| formula | theory | log₁₀ of the forward rate constant k_f (s⁻¹) at 200 °C | log₁₀ of the forward rate constant k_f (s⁻¹) at 300 °C | log₁₀ of the forward rate constant k_f (s⁻¹) at 400 °C | log10 of the reverse rate constant in s⁻¹ at 300 °C, per site at unit coverages |
|---|---|---|---|---|---|
| the reaction Ir(CF3C(O)CC(CF3)O)* → Ir* + CF3C(O)CC(CF3)O* on Ir(100) | harmonic transition-state theory on RPBE//rev-vdW-DF2 | 4.8 | 6.3 | 7.4 | 6.9 |